Calculated properties

| formula | space group | system | functional | remark | formation energy [eV] |
|---|---|---|---|---|---|
| TiV4Cr intermetallic | C2/m | neutral carbon interstitial, 24-atom cell, from the pure elements | r²SCAN | - | -1.6 |
| MnPbTeO6 | P312 | neutral oxygen-site vacancy, 27-atom cell, from the pure elements | r²SCAN+rVV10 | not the ground state | 3.0 |
| TiMoSi2C4 | P3m1 | neutral antisite carbon on the silicon sublattice (site 2 of 2), 32-atom cell, from the pure elements | r²SCAN | - | 4.5 |
| Y2Rh3PdIn2 intermetallic | P3m1 | neutral antisite indium on the yttrium sublattice (next to 6 In, 3 Pd and 5 Rh), 32-atom cell, from the pure elements | HSE | doubtful: it includes the strain energy of another functional's geometry | 1.5 |
| In2AsSb | P1 | neutral arsenic-site vacancy (site 2 of 2), 32-atom cell, from the pure elements | HSE | doubtful: it includes the strain energy of another functional's geometry | 2.7 |
| Zr2V3W intermetallic | R-3m | neutral zirconium-site vacancy, 24-atom cell, from the pure elements | PET-OMAD-S (machine-learned potential) | - | 4.0 |
| magnesium iridium phosphide (MgIrP) | P31m | neutral oxygen interstitial, 27-atom cell, from the pure elements | DFT-LDA | doubtful: it includes the strain energy of another functional's geometry | -0.9 |
| Hf3ZrS2Se6 | Cm | neutral sulfur-site vacancy (next to 2 Hf and 1 Zr), 36-atom cell, from the pure elements | HSE06+D3(BJ) | doubtful: it includes the strain energy of another functional's geometry | 4.6 |
| cesium barium tin telluride (Cs2BaSn2Te4) | C2/m | neutral antisite tin on the tellurium sublattice (7-fold site), 27-atom cell, from the pure elements | GGA-PBEsol | - | 2.6 |
| tungsten chromium nitride (W3Cr2N5) | P-6m2 | neutral tungsten-site vacancy (site 1 of 2), 40-atom cell, from the pure elements | rMS-RPBEl | doubtful: it includes the strain energy of another functional's geometry | -1.5 |
| ScPt7 | Fm-3m | neutral Pt vacancy (next to 12 Pt), 32-atom cell, Sc-rich | HSE | doubtful: it includes the strain energy of another functional's geometry | 1.1 |
| Ge3Si7C2 | P3m1 | neutral oxygen interstitial, 36-atom cell, from the pure elements | r²SCAN | doubtful: the cells may differ in a second way, such as a distortion that only some of them made, so their differences needn't come from the stated change | -3.2 |
| Mg2Cd4SSe5 | Pm | neutral selenium-site vacancy (site 3 of 5), 48-atom cell, from the pure elements | DFT-LDA | doubtful: it includes the strain energy of another functional's geometry | 3.2 |
| barium lanthanum gold telluride (BaLaAuTe3) | Cmcm | neutral antisite tellurium on the gold sublattice, 36-atom cell, from the pure elements | optB88-vdW | doubtful: it includes the strain energy of another functional's geometry | 1.3 |
| tin antimonide (Sn3Sb4) | P-43m | neutral antimony interstitial, 28-atom cell, Sb-rich | HSE | doubtful: it includes the strain energy of another functional's geometry | 2.2 |
| YBr3 | - | neutral Br vacancy in a sheet, 32-atom cell, Br-rich | DFT-LDA | doubtful: it includes the strain energy of another functional's geometry | 4.5 |
| palladium boride (Pd6B) | C2/c | neutral boron interstitial, 42-atom cell, B-rich | PET-OMAD-S (machine-learned potential) | - | -0.8 |
| Y3VPd12 intermetallic | P4/mmm | neutral yttrium-site vacancy (site 2 of 2), 32-atom cell, from the pure elements | r²SCAN | - | 5.3 |
| Al6P4AsSb | Pm | neutral P vacancy (site 2 of 4), 48-atom cell, from the pure elements | DFT-LDA | doubtful: it includes the strain energy of another functional's geometry | 4.3 |
| Ba4SeTe3 | Cmmm | neutral barium-site vacancy (next to 2 Se and 4 Te), 32-atom cell, from the pure elements | r²SCAN | - | 6.8 |
| hafnium zirconium titanium nitride (Hf3ZrTi2N6) | P1 | neutral titanium-site vacancy (site 1 of 2), 36-atom cell, from the pure elements | PET-OMAD-S (machine-learned potential) | - | 3.0 |
| TaNb4Ga3 intermetallic | C2/c | neutral niobium-site vacancy, 32-atom cell, from the pure elements | HSE | doubtful: it includes the strain energy of another functional's geometry | 3.3 |
| NbCo4Cu intermetallic | F-43m | neutral antisite cobalt on the niobium sublattice, 24-atom cell, from the pure elements | PET-OMat-S (machine-learned potential) | - | 1.8 |
| La2Rh3Au intermetallic | R-3m | neutral rhodium-site vacancy, 24-atom cell, from the pure elements | OFR2 | doubtful: it includes the strain energy of another functional's geometry | 1.9 |